Calculated properties

compound, symmetry, functional, remark, HSE06 mean altermagnetic band splitting [eV]
CoMoO(PO4), Pnnm, a test of r²SCAN+U's magnetic order (no splitting calculated), -, 0.000
FeTiO3, R3c, a test of r²SCAN's magnetic order (no splitting calculated), -, 0.000
Tl2Cu3Pd2PtO8, C2/c, a study of an altermagnet's splitting in HSE06 (with r²SCAN+rVV10's k-mesh correction), from a coarse k-mesh, 0.037
RbCuCrF6, C2, a test of r²SCAN's magnetic order (no splitting calculated), -, 0.000
CsNb2Cl7, Fdd2, a study of an altermagnet's splitting in HSE06 (with r²SCAN+rVV10's k-mesh correction), from a coarse k-mesh, 0.037
NiReO4, P21/c, a test of r²SCAN's magnetic order (no splitting calculated), -, 0.000
γ-Ni2SiO4, -, a test of r²SCAN+U's magnetic order (no splitting calculated), -, 0.000
TlFeO2, Ima2, a study of an altermagnet's splitting in HSE06 (with r²SCAN+U's k-mesh correction), from a coarse k-mesh, 0.031
FeVSiO5, C2/c, a test of r²SCAN+U's magnetic order (no splitting calculated), -, 0.000
Mn2CoH7, Imm2, a study of an altermagnet's splitting in HSE06 (with r²SCAN's k-mesh correction), -, 0.222
Fe2O(AsO4), Pnnm, a test of r²SCAN+U's magnetic order (no splitting calculated), -, 0.000
FeCO3, C2/c, a study of an altermagnet's splitting in HSE06 (with r²SCAN+U's k-mesh correction), -, 0.026